DFT results

* cubic ScAl [Pm-3m, #221], Ir impurity, chemical-potential range limited by precipitation of the pure elements or by vacancies forming spontaneously, without other compounds as competing phases: optB86b-vdW on r2SCAN geometries (remark: the same calculation in r2SCAN missed its lab check; may not be converged with the cell's size; this route is in doubt) activation energy for Sc-vacancy-mediated diffusion at equilibrium under Sc-rich conditions, referenced to the most stable site 4.27 eV, equilibrium E$_a$ for Sc-vacancy-assisted diffusion from the ground-state site, Al-rich 1.42 eV